First-principles data

* BrMoTe4, free-standing 2D crystal: DFT-PBE VBM depth below vacuum 5.01 eV
* Fe-Rh-Co compound Fe2RhCo (Fm-3m): DFT-PBEsol elastic stiffness c12 192.4 GPa, elastic stiffness c44 122.8 GPa, largest on-site spin moment 2.923 Bohr magnetons, ν_H 0.339, v_L (polycrystal) 5.913 km s⁻¹, polycrystalline transverse sound velocity 2.918 km s⁻¹
* GePt2Si(100) surface (Pmn2_1), 9.1 Å film: PW91 (remark: doubtful: it includes the strain energy of another functional's geometry) specific surface energy 1.33 J/m2
* Ge5N8Sn (F-43m), neutral vacant germanium site (6-fold site), 28-atom cell: LAK cell spin magnetic moment 4 Bohr magnetons, largest on-site spin moment 0.527 Bohr magnetons